Crystal, Symmetry, Case, Functional, Result
In2HfS3, No. 11, (0 0 1) face, r²SCAN+rVV10, surface energy 0.29 J/m2
ZnAl2GeN4, I-42m, -, r²SCAN, bulk modulus 200 GPa
Cr3B4, Immm, no spin, r²SCAN, bulk modulus 317 GPa
HfCuCd2, I4/mmm, -, "the Boltzmann equation for a metal (r²SCAN, scaled by Ziman's formula, with PBEsol's spin-orbit correction)", "phonon-limited resistivity at 77 K by Ziman's formula in r2SCAN, with any correction for spin-orbit coupling 4.23 μΩ cm"
aluminium monosulfide, No. 194, -, optB86b-vdW, density 2.24 g/cm³; energy above competing phases 28 meV/atom
CaCdSeS, No. 156, -, r²SCAN+rVV10, shear modulus 11 GPa; Young's modulus 31 GPa
Rb2Sb3Te6, No. 12, (0 1 0) face, r²SCAN+rVV10, surface energy 0.36 J/m2
barium cadmium niobate, No. 164, -, r²SCAN, density 6.49 g/cm³; energy above competing phases -40 meV/atom; cohesive energy 5.99 eV/atom
Zr4SiC3, P63/mmc, -, r²SCAN, plasma energy in r2SCAN 4.23 eV; resistivity at 300 K of a square wire 8 nm wide in r2SCAN 46.5 μΩ cm; phonon-limited resistivity at 77 K by Ziman's formula in r2SCAN 4.13 μΩ cm; Drude lifetime of the electrons at 300 K in r2SCAN 9.3 fs; rise of the phonon-limited resistivity with temperature at 300 K 0.402 % per K; ratio of the highest to the lowest resistivity by direction in r2SCAN 1.16
ordered ScSe0.5S0.5, No. 166, -, anisotropic Eliashberg theory in r²SCAN, superconducting temperature by anisotropic Eliashberg theory in r2SCAN 1.4 K
delafossite copper(I) ferrite, -, -, r²SCAN+U, shear modulus 50 GPa; Young's modulus 135 GPa
Sr4Ru3O12, No. 31, -, r²SCAN, formation energy -2.05 eV/atom